First-principles data

Si (silicon), C(Si)–V(Si), lowest formation energy configuration for each q / DFT-HSE06 (remark: it may have changed its form; a charge isn't stable at this strain) / E_f(ε) − E_f(0) for charge state q = +1 with E_F at the VBM, biaxial strain ε = -2% in the (001) plane, most favorable orientation -538 meV